{"compound": "LaIrGa3", "space_group": "I4mm", "method": "SCAN", "remark": "doubtful: it includes the strain energy of another functional's geometry", "ΔEf [eV/atom]": -0.8}
{"compound": "Hf2Co3Al", "space_group": "R-3m", "method": "HSE06", "ΔEf [eV/atom]": -0.1}
{"compound": "CsKTlTaSe4", "space_group": "I222, orthorhombic", "method": "MACE-MPA-0+D3(BJ) (machine-learned potential)", "ΔEf [eV/atom]": -1.0}
{"compound": "Cu10AgAu", "space_group": "C2/m, monoclinic", "method": "optB86b-vdW", "remark": "doubtful: it includes the strain energy of another functional's geometry", "ΔEf [eV/atom]": 0.0}
{"compound": "PdSiS4", "space_group": "C2/m, monoclinic", "method": "RPA@r2SCAN", "ΔEf [eV/atom]": -0.6}
{"compound": "Sr2NiAgSi6", "space_group": "Amm2, orthorhombic", "method": "HSE06", "ΔEf [eV/atom]": -0.3}
{"compound": "Ti2RhN", "space_group": "R-3m", "method": "PBEsol", "ΔEf [eV/atom]": -1.3}
{"compound": "BaY3Pd", "space_group": "Pm-3m", "method": "r²SCAN", "ΔEf [eV/atom]": -0.2}